First-principles data

defect of charge +2 consisting of holes self-trapped as a peroxide in amorphous InGaZnO4 obtained by cooling at 270 kelvin per picosecond, charge +2, as a peroxide ion, with O bonded to In at 2.21 Å, In at 2.24 Å, and O bonded to Zn at 2.10 Å, In at 2.34 Å, In at 2.47 Å by r²SCAN (remark: a learned potential made the glass; the holes would rather be in the valence band) => internuclear separation of the bonded O–O pair 1.520 Å, ω_max of the defect (harmonic, host fixed) 808 cm^-1, average net Bader charge on that O -0.71 e
gas-phase DEA reaction SeO2Br2 + e⁻ → SeOBr2⁻ + O by PBE0-D3(BJ)//ωB97X-D3(BJ) (remark: not checked against measurements) => thermochemical threshold E_th(0 K) -0.77 eV
In-Ga-Zn oxide (amorphous, 4:2:3 metal atomic ratio), O atom (bonded to 3 In; to 3 In and 1 Zn without the defect; 2.64 Å from the defect) at an O vacancy holding one H (charge +1; as H on metal; the missing O was bonded to 1 In, 1 Ga and 2 Zn; nearest metals Ga at 1.7 Å, Zn at 2.1 Å, In at 2.5 Å, Zn at 2.8 Å and Zn at 3.5 Å) by r²SCAN (remark: such values missed their lab check; a learned potential made the glass) => ¹⁷O C_Q 4.70 MHz, EFG asymmetry parameter η 0.49
Mo(110), with half a layer of O in threefold hollows (2×1), surface Mo atom (bonded to 2 O and 10 Mo, and to O and C of the adsorbate; 1.0 Å below the adsorbate-free surface's top heavy atom) beside intact adsorbed Mo(CO)6, coverage 0.89 per nm² by r²SCAN on r²SCAN+rVV10 geometries (remark: at best metastable, as a reacted form is lower) => Mo Bader charge (ground state) 0.84 e, final-state Bader charge of Mo, including the core-hole charge 0.38 e
non-crystalline Si4O5N2, one NH3 molecule, at rest in the lowest-energy site of one cell, centered 2.17 Å from the nearest atom of the pristine glass, shortest contact N–Si 1.98 Å by r²SCAN+rVV10 (remark: a learned potential made the glass) => 7th highest harmonic frequency of the guest (host atoms fixed) 890 cm^-1, 8th highest harmonic frequency of the guest (host atoms fixed) 840 cm^-1, 9th highest harmonic frequency of the guest (host atoms fixed) 430 cm^-1, 10th highest harmonic frequency of the guest (host atoms fixed) 330 cm^-1, 11th highest harmonic frequency of the guest (host atoms fixed) 270 cm^-1, 12th highest harmonic frequency of the guest (host atoms fixed) 190 cm^-1
cleavage of iodine from surface-bound AlFI2, with AlFI and I both staying adsorbed, on Al3Ti(110) terminated by aluminum by r²SCAN+rVV10//rev-vdW-DF2 (remark: this method puts whole depositions too far uphill) => reaction energy E_rxn, non-interacting separate adsorbates 0.19 eV
amorphous In-Ga-Zn oxide (In:Ga:Zn = 1:3:2), O atom (bonded to 1 Ga and 2 Zn; 3.04 Å from the defect) at an O vacancy holding one H (charge -1; as H on metal; the missing O was bonded to 2 Ga and 1 Zn; nearest metals Zn at 1.2 Å, Ga at 1.8 Å, Ga at 2.2 Å, Zn at 3.1 Å and Zn at 3.6 Å) by r²SCAN (remark: such values missed their lab check; a learned potential made the glass; metals trap two of the electrons, and in HSE06 such forms are almost never as stable as charge +1; includes a lasting rearrangement of the glass) => ¹⁷O C_Q 4.19 MHz, EFG asymmetry parameter η 0.65
amorphous HfO2 at zero adsorbate coverage, etch step SF4(g) → 2 F (each on 1 Hf) + SF2 (on 1 O) (SF4 breaking its S-F bond), simulation cell with a 1.19 nm² cross-section parallel to the surface by RPBE//r²SCAN+rVV10 (remark: not checked against measurements; one patch of a glass that a learned potential made) => product energy with respect to the separated reactants -2.92 eV
amorphous Si3N4 with 4.3 NH2 and 4.3 NH per nm², acetic acid adsorbed, 1.16 nm² cell by transition-state theory on rev-vdW-DF2//r²SCAN+rVV10 (remark: not checked against measurements; one patch of a glass that a learned potential made; the slab has a lower form) => molecular desorption activation energy from the local Arrhenius slope at 250 °C 0.86 eV, base-10 logarithm of the rate constant for desorption of the intact molecule in s⁻¹ at 150 °C 7.9, base-10 logarithm of the rate constant for desorption of the intact molecule in s⁻¹ at 250 °C 9.9, base-10 logarithm of the rate constant for desorption of the intact molecule in s⁻¹ at 350 °C 11.2, base-10 logarithm of the rate constant for desorption of the intact molecule in s⁻¹ at 450 °C 12.2
dehydrated amorphous SiO2 with strained, exposed Si sites and 1.4 free OH/nm², surface Si atom (bonded to 4 O, and to S of the adsorbate; 1.5 Å below the adsorbate-free surface's top heavy atom) beside intact adsorbed MeSH, areal coverage of 0.69 per square nanometer by r²SCAN ΔSCF on r²SCAN+rVV10 geometries (remark: its lab check passed, but had no case like this; one small patch, and a learned potential made the glass; the surface is metastable, as it has a lower form) => Si 2p3/2 BE (vs. E_vac of the adsorbate-free surface, one-point calibration to experiment) 109.30 eV, Si 2p3/2 binding energy shift relative to the substrate peak 0.49 eV, Si 2p3/2 XPS shift due to initial-state effects, measured from the substrate's own peak 0.90 eV, Si 2p3/2 core-level shift from the substrate line (final-state part only) -0.41 eV
amorphous Ga2O3 (a-Ga2O3), Ga atom (bonded to 4 O; to 5 O without the defect; 2.95 Å from the defect) at an O vacancy (charge 0; the missing O was bonded to 3 Ga; nearest metals Ga at 1.3 Å, Ga at 1.7 Å, Ga at 3.0 Å, Ga at 3.2 Å and Ga at 3.3 Å) by r²SCAN (remark: not checked against measurements; a learned potential made the glass; includes a lasting rearrangement of the glass; with the core hole its sign may differ) => initial-state ΔBE(Ga 1s) vs. the Ga mean in the defect-free film 0.51 eV, Ga 1s BE shift (initial state only, same atom, defective minus pristine) 0.39 eV
aqueous cleavage of the Si-O bond of Si(OH)-O at a corner of the prism Si6O9, on the edge between its two triangles, whose other corners bear H (a cluster model of SiO2) by OH⁻, 3 additional explicit water molecules, 1 M etchant, associative mechanism by ωB97M-V/C-PCM//B3LYP-D4 (remark: this method missed its lab check; the change with temperature is unreliable) => per-bond log10 TST rate (rate in s⁻¹) for 1 M etchant at T = 80 °C 3.2
clean TiN(100) surface, reaction Ru(tmm)(CO)3 → Ru(tmm)(CO)2* + CO* (Ru(tmm)(CO)3 = tricarbonyl(trimethylenemethane)ruthenium) at a full inhibitor layer of 1-hexyne (bound by BuCCH → C6H9* + ½ H2; 5.6 per nm²), cell footprint 1.78 nm² by r²SCAN+rVV10 (remark: a spectator ligand has slipped on or left its metal; an unconfirmed saddle; the inhibitors move aside, over an unknown barrier) => q_B(reacting Ti, TS) from Bader charge analysis 1.91 e, q_B(reacting Ru, TS) from Bader charge analysis 0.91 e, q_B(reacting C, TS) from Bader charge analysis 1.16 e
baddeleyite (zirconia), Zr interstitial (Zr_i), charge +1, spin 1/2, about C1 symmetry, nucleus: Zr with 7 O at 2.05 to 2.28 Å, 5.32 Å from the atom with the most spin by PBEsol on HSE06 geometries (remark: hardly checked against measurements for such a metal; the orbital term is left out, and may be large; the isotropic part lacks core polarization) => axial hyperfine parameter b of ⁹¹Zr (defined by A∥ = a + 2b) -0.52 MHz
orthorhombic ScNiP (Pnma), DFT-r2SCAN optimised structure, b_0 < a_0 < c_0 by LAK + Boltzmann transport with a constant mean free path (remark: the same calculation in r2SCAN missed its lab check; its Fermi surface is small, so slight doping could change this greatly; the mean Hall coefficient's sign depends on the scattering that is assumed; so anisotropic that a polycrystal's value can lie far from the mean) => ordinary Hall effect (OHE) coefficient in a weak a-axis magnetic field at 295 K (negative for electrons) -443 ×10⁻¹⁰ m³/C, weak-field ordinary Hall coefficient at 295 K with the magnetic field along the b axis 44.3 ×10⁻¹⁰ m³/C, ordinary weak-field Hall coefficient at 295 K with the field along the c axis (negative for electron-like carriers) 255 ×10⁻¹⁰ m³/C, direction-averaged ordinary low-field Hall coefficient R_H at 295 K (negative for electrons) -47.9 ×10⁻¹⁰ m³/C
polar orthorhombic (Pca21) HfO2 with Zr on 75% of the cation sites, with the dopants filling adjacent cation planes in turn, normal to the polar phase's a axis, stress-free, Zr24Hf8O64 cell by LDA (remark: not checked against measurements) => ε_∞ (mean) 5.42
hexagonal Mg3In (P63/mmc), r²SCAN geometry by r²SCAN + spin-orbit coupling + Boltzmann transport with a constant mean free path (remark: not checked against measurements) => orbital MR (B ⊥ I, Bλ = 100 T nm, three-axis average) 4.8 %, orbital MR (B ⊥ I, Bλ = 1000 T nm, three-axis average) 90 %, orbital LMR at B × MFP = 100 T nm (mean of three axes) 2.4 %, orbital LMR at B × MFP = 1000 T nm (mean of three axes) 29 %
diamond-cubic germanium, Sb substitutional (SbGe), defects of charge +1, ignoring scattering from mobile carriers by HSE06 (partly with r²SCAN force constants) + T-matrix and Boltzmann transport (remark: the same calculation in r2SCAN missed its lab check on dopants that give free carriers) => defect density required to reduce the lattice thermal conductivity by 10% at 300 K 4.4e+19 cm^-3, defect density required to reduce the lattice thermal conductivity by 50% at 300 K 9.2e+20 cm^-3
cubic copper (Cu) (Fm-3m), (111) cleavage through a layer of substitutional Ta on Cu sites, Ta coverage 4.52 atoms nm⁻² or 1 per 4 primitive 1×1 cells, no net cell charge, cleavage through a 2.06 Å interlayer gap by r²SCAN+rVV10 on r²SCAN geometries (remark: not checked against measurements) => W_sep(with Ta) − W_sep(pure) per Ta atom for rigid cleavage 0.13 eV, σ_max of the rigid traction–separation curve (estimated at the r²SCAN peak position) 24.8 GPa, peak traction change Δσ_max/σ_max,0 relative to the pure crystal (estimated at the r²SCAN peak opening) 3.2 %
B3 aluminum arsenide, substitutional Sb impurity at the Al site (SbAl), charge state q = 0 by HSE (remark: from a small supercell, whose images affect the defect strongly; the force constants are rough) => Sb self-force constant (same in all directions) 8.6 eV/Å²
isolated neutral Si–Mn diatomic system, lowest-lying state found, measured from the free-atom dissociation limit by scalar-relativistic ωB97M-V (remark: not checked against measurements) => V(r = 1.6 Å) 3.684 eV, V(r = 1.8 Å) 0.555 eV, V(r = 2 Å) -0.810 eV
zinc-blende boron phosphide (F-43m), substitutional Cr impurity at the B site (CrB), charge state 0, 3 unpaired spins by HSE06 (partly with r²SCAN force constants) + T-matrix and Boltzmann transport (remark: the same calculation in r2SCAN missed its lab check; leaves out scattering by the defect's spin or reorientation; rough, as its electronic state depends on the k-points; rough, as an atom is too loosely held to be harmonic) => defect density required to reduce the lattice thermal conductivity by 10% at 300 K 6.8e+17 cm^-3, defect density required to reduce the lattice thermal conductivity by 50% at 300 K 1.2e+19 cm^-3
hydrogenated amorphous silicon carbide (a-SiC:H, 42 at.% H, Si40C44H60 cell), reaction Si-H + H2O → Si-OH + H2 of one molecule with one Si-H bond, scissile bond 1.49 Å, one site picked for a low-lying TS, Si reaction center bound to H (1.49 Å), C (1.85 Å), C (1.93 Å) and C (1.97 Å), departing H bound to 1 Si by r²SCAN+rVV10 (remark: the glass is a bond-switching model) => ZPE correction to the energy of the unreacted molecule next to the bond (relative to the free gas and bare glass) 0.08 eV, ZPE correction to the barrier measured from the separated reactants (free gas and empty glass) -0.03 eV, zero-point vibrational energy correction to ΔE_rxn (from the separated molecule and glass, by-product taken out to the gas phase) -0.14 eV
bare rutile TiO2(110), ordered monolayer of the thiol C18H38S (R-SH → RS* + H*, R = octadecyl, H* on a surface anion), surface density 2.61 molecules per nm², 1 in each cell by r²SCAN+rVV10 on rev-vdW-DF2 geometries (remark: not checked against measurements; sensitive to the slab's thickness) => energy of reaction per attached molecule starting from the unfunctionalised substrate and the gas (negative if downhill) -2.47 eV
bare (100) face of TiN vs. amorphous SiO2 with 4.1 OH per nm², initial uptake of dichlorobis(cyclopentadienyl)hafnium with no inhibitor, precursor gas at 10 Pa by transition-state theory on r²SCAN+rVV10 (no better than guessing on published processes) (remark: this method missed its lab check on sticking probabilities; first steps on ideal surfaces, not a film's selectivity; one patch of a glass that a learned potential made; the limits are for a further step that takes 1 s or no time; the reference surface relaxed to a lower form; the slab has a lower form; this approach missed its lab check on selectivity; uptake on SiO2 may be too low; uptake on TiN(100) may be too low) => lower limit of the base-10 logarithm of the rate of uptake on TiN(100) relative to that on SiO2 at 150 °C -4.1, lower limit of the base-10 logarithm of the rate of uptake on TiN(100) relative to that on SiO2 at 250 °C -1.3, lower limit of the base-10 logarithm of the rate of uptake on TiN(100) relative to that on SiO2 at 350 °C -0.7, upper limit of log10 of the uptake rate on TiN(100) over that on SiO2 at 150 °C 2.0, upper limit of log10 of the uptake rate on TiN(100) over that on SiO2 at 250 °C 3.0, upper limit of log10 of the uptake rate on TiN(100) over that on SiO2 at 350 °C 3.6
cyclo[C(CH2CH3)(SiH)CHCHCHCH]* → cyclo[C(CH2CH3)(Si)CHCHCHCH]* + H* on Ni/Si-terminated NiSi(111) by r²SCAN+rVV10//rev-vdW-DF2 (remark: not checked against measurements; the surface itself rearranges) => reaction energy E_rxn, non-interacting separate adsorbates -0.64 eV
(001)Si/SiO2 structure, O atom (bonded to 2 Si at 1.62 to 1.64 Å with an angle of 118°; 2.7 Å from the defect's centre; 4.8 Å into the amorphous SiO2 from the interface) at an O vacancy (charge 0; 3.1 Å into the amorphous SiO2 from the interface) in a stack by r²SCAN ΔSCF on HSE06 geometries (remark: atoms' shifts narrowly missed their lab check; one small model of the interface) => O 1s CLS vs. mean BE inside defect-free a-SiO2 -0.51 eV
cubic tantalum (Ta) (Im-3m), freestanding 0.48 nm thick membrane with (111) surface orientation, made, number of atomic layers N = 5 by PBEsol + non-self-consistent spin-orbit coupling on rescaled r²SCAN geometries (remark: functionals differ widely on its moments) => N(E_F) 1.01 states/(eV atom)
copper impurity at the CSL Σ9 (221)[1-10] symmetric tilt boundary in fcc iridium, site of lowest segregation energy, one solute atom per 0.89 nm² by r²SCAN => minimum Cu-Ir distance from the solute 2.53 Å, net Bader charge of the Cu solute 0.37 e, Voronoi atomic volume of segregated Cu 15.3 Å³
amorphous carbon-doped silicon oxide (SiCOH) with a methyl/Si molar ratio of unity (represented by Si22C22O33H66), one CO2 molecule, at the minimum-energy site of one simulation cell, centre 2.37 Å from the closest atom of the guest-free glass, closest contact O···H = 2.54 Å by PBE0-D3(BJ) on r²SCAN+rVV10 geometries (remark: not checked against measurements; the glass is a bond-switching model) => gas insertion energy E_ins (w.r.t. the free gas, negative for binding) -0.27 eV
isolated neutral Be–Lu diatomic system, lowest electronic state found, unrestricted calculation by scalar-relativistic r²SCAN => difference between the numbers of majority- and minority-spin electrons at 0.15 Å 5, difference between the numbers of majority- and minority-spin electrons at 0.2 Å 5, difference between the numbers of majority- and minority-spin electrons at 0.25 Å 5, difference between the numbers of majority- and minority-spin electrons at 0.3 Å 5, difference between the numbers of majority- and minority-spin electrons at 0.35 Å 3, difference between the numbers of majority- and minority-spin electrons at 0.4 Å 1
isolated neutral H–Cr diatomic system, lowest-lying state found, measured from the free-atom dissociation limit by scalar-relativistic CCSD(T) (remark: not checked against measurements; less sure, as one determinant describes the pair poorly) => V(r = 0.1 Å) 1840.6 eV, V(r = 0.125 Å) 1303.3 eV